Computed values

KMgHg$_2$P (P4/nmm, no. 129) | r2SCAN+rVV10 | formation energy -0.45 eV per atom
Rh$_4$SnB$_2$ (I4/mcm, no. 140) | r2SCAN | formation energy -0.35 eV per atom
antiperovskite Mn$_3$CuN (Pm$\bar{3}$m, no. 221) | PBE | formation energy -0.14 eV per atom
Th$_2$Pd$_2$P (I4/mmm, no. 139) | r2SCAN+rVV10 | formation energy -1.21 eV per atom
Mo$_2$TcC (R$\bar{3}$m, no. 166) | r2SCAN | formation energy 0.06 eV per atom
LiZn$_6$Al (Fm$\bar{3}$m, no. 225) | PBE | formation energy -0.06 eV per atom
SbOBr (P21) | r2SCAN+rVV10 | formation energy -1.12 eV per atom
Ti$_4$C$_3$N (Cmmm, no. 65) | r2SCAN | formation energy -1.25 eV per atom
Bi$_2$InSe$_4$Cl (C2/m, no. 12) | r2SCAN+rVV10 | formation energy -0.66 eV per atom
TiGe$_2$ (Cmcm, no. 63) | r2SCAN | formation energy -0.41 eV per atom
Zr$_2$HgC (P6$_3$/mmc, no. 194) | PBEsol | formation energy -0.69 eV per atom
CaY$_3$ScSi$_3$ (P$\bar{3}$1m, no. 162) | PBEsol | formation energy -0.71 eV per atom
ZrCoH$_6$ (F$\bar{4}$3m, no. 216) | r2SCAN | formation energy -0.26 eV per atom
Nb$_4$ZnC$_3$ (R$\bar{3}$m, no. 166) | r2SCAN | formation energy -0.56 eV per atom
Ni$_2$PdO$_6$ (P$\bar{3}$1m, no. 162) | r2SCAN+rVV10 | formation energy -0.76 eV per atom
type-I clathrate Ge$_{19}$Sb$_4$I$_4$ | r2SCAN+rVV10 | formation energy -0.08 eV per atom
PbInBr$_3$ (R$\bar{3}$, no. 148) | r2SCAN | formation energy -0.92 eV per atom
CuAuBe$_2$ (Fm$\bar{3}$m, no. 225) | r2SCAN | formation energy -0.13 eV per atom
NbSe (P$\bar{6}$m2, no. 187) | PBE | formation energy -0.57 eV per atom
CsHoZnTe$_3$ (Cmcm, no. 63) | r2SCAN | formation energy -1.31 eV per atom
CaYPo2 (R-3m) | PBEsol | formation energy -1.18 eV per atom
Ra(ClO$_2$)$_2$ (C2/m, no. 12) | r2SCAN | formation energy -0.87 eV per atom
Hg2Nb2O7 (P41212) | r2SCAN | formation energy -2.00 eV per atom
Fe$_2$Ga$_2$S$_5$ (P$\bar{3}$m1, no. 164) | r2SCAN+rVV10 | formation energy -0.65 eV per atom
Pr$_2$Rh$_2$Cd (P4/mbm, no. 127) | r2SCAN+rVV10 | formation energy -0.58 eV per atom
Pb$_2$SeBr$_2$ (P$\bar{3}$m1, no. 164) | r2SCAN+rVV10 | formation energy -0.87 eV per atom
Rb$_2$PbGeBr$_6$ (P2$_1$, no. 4) | r2SCAN | formation energy -1.33 eV per atom
chalcopyrite AgGaTe$_2$ | HSE06 | formation energy -0.40 eV per atom [expt.: formation enthalpy = -140.2 kJ/mol, or -0.3633 eV/atom]
HgOs$_3$O$_9$ (P$\bar{3}$m1, no. 164) | r2SCAN | formation energy -0.86 eV per atom
PdCuH (P4/mmm) | r2SCAN | formation energy -0.06 eV per atom
Be$_{18}$NbWO$_{22}$F$_3$ (P1, no. 1) | r2SCAN | formation energy -2.93 eV per atom
SrIrPH (P-6m2) | r2SCAN+rVV10 | formation energy -0.66 eV per atom